| Formula | Case | Method | Si-Si distance at the transition state (a bond that the reaction forms) [Å] | H-Si distance at the transition state (a bond that the reaction forms) [Å] | Si-H distance at the transition state (a bond that the reaction breaks) [Å] | Lower bound on the transition state's imaginary frequency [cm-1] |
|---|---|---|---|---|---|---|
| otherwise H-covered Si(001)-2×1 | reaction SiH2Cl2(g) → SiHCl2* + H* (dissociative adsorption) at neighbouring atoms of two dimers in one row (bare Si and bare Si), 2.36 nm² cell | r2SCAN+rVV10 | 3.04 | 2.16 | 1.52 | 243 |